Computed values

When the Y$_\text{Hf}$–Li$_\text{i}$ complex in monoclinic hafnium oxide in P2$_{1}$/c (charge 0, atom: Y with 7 O at 2.16 to 2.38 Å, part of the defect) is calculated with PBEsol ΔSCF on r²SCAN geometries (remark: such values missed their lab check, which had only other elements), the Y 3d core-level binding energy shift relative to substitutional Y on the Hf site in charge state -1 is 0.31 eV. We ran HSE06 ΔSCF on r²SCAN geometries on the Ca$_\text{Y}$–H$_\text{i}$ complex in bixbyite yttrium oxide (charge 0, on the Y site with 6 O at 2.28 Å, atom: Y with 6 O at 2.23 to 2.34 Å and 1 H at 2.36 Å, 2.4 Å from the defect) (remark: such values missed their lab check, which had only other elements) and found that its Y 3d core-level shift relative to the same site in the perfect crystal is 0.09 eV and its Y 3d core-level binding energy shift relative to the average over Y sites in the perfect crystal is 0.06 eV.